DFT results

| compound | symmetry | system | theory | remark | result | experimental value |
|---|---|---|---|---|---|---|
| Mo3GeSi5 | Imm2 | (110) surface, 12.2 Å film | WC | - | work function φ 4.70 eV | - |
| Cs2TlMnCl6 | Fm-3m | (110) surface, 14.9 Å film | hybrid DFT (HSE06) | - | theoretical E_gap 0.00 eV | - |
| Mg5YAg6 | P2/m | (001) surface, 14.2 Å film | OFR2 | doubtful: it includes the strain energy of another functional's geometry | specific surface energy 0.93 J/m² | - |
| Ti2SiMoC4 | P3m1 | Ga-on-Si substitution (site 1 of 2), 1 out of 6 | vdW-DF2 | - | near-Fermi-level density of states (DOS, window half-width ≈ 0.4 eV) 0.404 states/eV per atom | - |
| BaSr3Pd | I4mm | (100) surface, 9.1 Å film | DFT (r2SCAN) | - | near-Fermi-level density of states (DOS, window half-width ≈ 0.2 eV) 0.696 states/eV per atom | - |
| HgS | P42/mnm | (100) surface plane, 14.3 Å thick film | HSEsol+SOC | - | theoretical E_gap 1.02 eV | bulk HgS (cinnabar (alpha), P3121): band gap 2.1 eV (direct) |
| ZrTiTa2N4 | Pmm2 | Pb substituting for Ti, 1 in 4 | DFT (PBEsol) | - | near-Fermi-level density of states (DOS, window half-width ≈ 0.4 eV) 0.361 states/eV per atom | - |
| Cu4Al | - | (110) film, about 12 Å thick ({210} on the underlying cubic axes) | DFT (PBEsol) | - | unit-cell edge length a 3.600 Å; b lattice parameter 8.107 Å; mean nearest-neighbour (NN) spacing 2.490 Å; geometric thickness (center to center of the outermost atoms) 11.04 Å | - |
| Pt8Ge | I4/mmm | - | DFT (PBEsol) | without LO-TO splitting | highest-frequency Γ mode without LO–TO splitting 177 cm^-1 | - |
| Sr2P2O7 | C2/m | (110) surface plane, 5.7 Å thick film | vdW-DF-C09 | doubtful: it includes the strain energy of another functional's geometry | specific surface energy 0.94 J/m² | - |
| Nb3WMo2 | Cm | (010) surface plane, 6.4 Å thick film | DFT (PBEsol) | - | near-Fermi-level density of states (DOS, window half-width ≈ 0.2 eV) 1.126 states/eV per atom | - |
| Ge6STe5 | P1 | neutral Ge vacancy (site 6 of 6), vs. pure elements, 24 atoms/cell | rev-vdW-DF2 | doubtful: it includes the strain energy of another functional's geometry | defect formation energy 0.39 eV | - |